cadmium lead oxide CdPbO₂ (space group P4/mmm) / DFT (LDA) / DOS near EF (about ±0.2 eV) 0.099 states/eV per atom
zirconium molybdenum sulfide ZrMoS₄, nanosheet / DFT-PBE / DOS near EF (about ±0.2 eV) 0.561 states/eV per atom